{"compound": "Cs2NaTiBr6", "space_group": "Fm-3m", "system": "(110) surface, 7.7 Å film", "method": "r²SCAN", "magnetization M [μB per atom]": 0.10}
{"compound": "RbCrVCl6", "space_group": "P312", "method": "LDA", "magnetization M [μB per atom]": 0.67}
{"compound": "FeNiGe", "space_group": "P-62m", "method": "r²SCAN", "magnetization M [μB per atom]": 0.85}
{"compound": "MnAu2Sn6(110) slab", "space_group": "Immm", "system": "11.1 Å thin film", "method": "GGA-PBEsol", "magnetization M [μB per atom]": 0.29}
{"compound": "Pd2NiAu", "space_group": "R-3m", "method": "PBEsol+SOC", "magnetization M [μB per atom]": 0.31}
{"compound": "SrMn2F6(10-11) slab", "space_group": "P-31m", "system": "3.5 Å thin film", "method": "optB88-vdW", "magnetization M [μB per atom]": 1.11}
{"compound": "Pb2FeNbO6", "space_group": "Fm-3m", "method": "r²SCAN", "magnetization M [μB per atom]": 0.50}
{"compound": "Mn3Pt(311) slab", "space_group": "Pm-3m", "system": "6.5 Å thin film", "method": "GGA-PBEsol", "remark": "doubtful", "magnetization M [μB per atom]": 1.44}
{"compound": "Fe2P2O7(010) slab", "space_group": "C2/m", "system": "12.0 Å thin film", "method": "r²SCAN", "magnetization M [μB per atom]": 0.73}
{"compound": "CoPt2Ni", "space_group": "R-3m", "system": "(11-20) surface, 12.0 Å film", "method": "r2SCAN+rVV10", "magnetization M [μB per atom]": 0.89}
{"compound": "Y6MnSn2", "space_group": "P-62m", "method": "r²SCAN", "magnetization M [μB per atom]": 0.00}
{"compound": "LaFe2AlO6(100) slab", "space_group": "Imm2", "system": "11.1 Å thin film", "method": "GGA-PBEsol", "magnetization M [μB per atom]": 0.62}